{"formula": "reaction Al(Me-amd)(CH3)* → Al(Me-amd)* + CH3* on Ru(10-15)", "case": "Me-amd: N,N'-dimethylacetamidinate", "xc": "optB88-vdW//rev-vdW-DF2", "remark": "the same calculation in rev-vdW-DF2 missed its lab check", "reaction barrier measured from the adsorbed reactant [eV]": 0.00}